DFT results

monoclinic LaY₅Bi₆ intermetallic in C2/m by DFT (r2SCAN) → length of lattice vector a 7.816 Å, b lattice parameter 13.54 Å, cell parameter along the c axis 7.820 Å, D_calc 7.824 g/cm^3, ⟨dNN⟩ 3.159 Å, conventional unit cell angle β 109.5 °